DFT results

At the r2SCAN level, Zn2ScSbO6 (R3) (remark: signs depend on the cell's orientation) shows a piezoelectric strain coefficient (d11) of -1.1 pC/N, a piezoelectric strain coefficient (d14) of -1.0 pC/N, a piezoelectric strain coefficient (d15) of -5.7 pC/N, a piezoelectric strain coefficient (d22) of 0.4 pC/N, a piezoelectric strain coefficient (d31) of -2.7 pC/N and a piezoelectric strain coefficient (d33) of 1.4 pC/N.
According to r²SCAN+rVV10 and r²SCAN, ZnBeTe2 (Cm) (remark: signs depend on the cell's orientation) has a piezoelectric strain coefficient (d11) of -1.2 pC/N, a piezoelectric strain coefficient (d12) of 0.5 pC/N, a piezoelectric strain coefficient (d13) of 0.8 pC/N, a piezoelectric strain coefficient (d15) of -1.0 pC/N, a piezoelectric strain coefficient (d24) of 2.8 pC/N and a piezoelectric strain coefficient (d26) of 1.6 pC/N.